DFT results

1. Cs2AgAuCl4F2 (space group Fmmm): r2SCAN meta-GGA (remark: doubtful: the cell and its end members may not have kept one structure) formation energy referenced to the I4/mmm phases of Cs2AgAuF6 and Cs2AgAuCl6 27.22 meV/atom